First-principles data

Formula	Symmetry	Method	Static k value
HfOF2	No. 152	r²SCAN	8.9
FeAsSe	P21/c	r²SCAN	26.9